Calculated properties

At the r2SCAN+U shifted to the HSE06 gap level, Ca$_{3}$Cr$_{2}$O$_{8}$ (#5) shows a calculated absorption threshold measured from the band-gap energy of 0.02 eV, a threshold energy for direct absorption of 10 per micrometer of 2.36 eV, an α at 589 nm (direct transitions only) of 0.00 per μm and a photovoltaic efficiency limit of a 0.5 μm film from direct optical transitions of 11.2 %.

At the r2SCAN level, Tl$_{3}$SbO$_{7}$ (#63) shows a Tl 6s PDOS per atom integrated over occupied states of 0.8, a DOS-weighted average of E − E$_{F}$ over occupied Tl 6s states of -5.29 eV, a Tl 6p PDOS per atom integrated over occupied states of 0.7, a DOS-weighted average of E − E$_{F}$ over occupied Tl 6p states of -2.99 eV, a Sb 5s PDOS per atom integrated over occupied states of 0.7 and a DOS-weighted average of E − E$_{F}$ over occupied Sb 5s states of -7.97 eV.

According to r2SCAN+rVV10, Ba3GdTiS6 (R-3c) has an electron effective mass of 2.70 m0.

According to r2SCAN, La$_{3}$WC$_{3}$ (#63) has an incompressibility of 94 GPa.

At the r2SCAN level, Mn$_{2}$InCr$_{3}$Se$_{8}$ (#166) shows an unsigned quadrupole coupling constant (QCC) of In of 41.7 MHz, a highest In NQR frequency of 6.95 MHz, an EFG tensor eigenvalue V$_{zz}$ for Cr of 1.16 ×10²¹ V/m², a Cr-site field-gradient asymmetry parameter of 0.34, an unsigned quadrupole coupling constant (QCC) of Cr of 4.19 MHz and a highest Cr NQR frequency of 2.14 MHz.

At the r2SCAN level, MgZn$_{3}$Al$_{3}$ (#176) shows a real relative permittivity (n² − k²) at 633 nm of -45 and an imaginary part of the dielectric constant at a wavelength of 633 nm of 25.

According to r2SCAN+U, TaVO$_{4}$ (#13) has an effective mass of holes at 14° to the c-axis of 4.7 m0, a hole effective mass along the b axis of 10 m0 and a hole effective mass m$_{h}$* at 14° from the (100) normal of 11 m0.

At the r2SCAN level, Pd$_{3}$Cu$_{2}$Ag$_{2}$ (#12) shows a ΔE$_{f}$ of -0.06 eV atom⁻¹.

At the r2SCAN level, Rh2PtCu (I-4m2) shows an average Bader volume of Rh of 14.0 Å³, an average Bader volume of Pt of 16.3 Å³ and an average Bader volume of Cu of 10.1 Å³.

According to r2SCAN, GdNiIn (P-62m) has a Gd 5d PDOS per atom integrated over occupied states of 2.2, a DOS-weighted average of E − E$_{F}$ over occupied Gd 5d states of -2.16 eV, a Gd 4f PDOS per atom integrated over occupied states of 7.0, a DOS-weighted average of E − E$_{F}$ over occupied Gd 4f states of -5.16 eV, a Ni 3d PDOS per atom integrated over occupied states of 8.9 and a DOS-weighted average of E − E$_{F}$ over occupied Ni 3d states of -1.66 eV.

At the r2SCAN level, Mg$_{2}$MnReN$_{4}$ (#121) shows a magnetization of 0.46 T and a spin polarisation at the Fermi level of -99 %.

According to r2SCAN+rVV10 shifted to the HSE06 gap, C32H28CaO14PbS4 (C2/m) has a 589 nm refractive index along an indicatrix axis inclined at 51° to a of 1.77, a real part of the refractive index for E ∥ b at 589 nm of 1.81 and a refractive index n for 589 nm light polarised at 12° to the c axis of 1.90.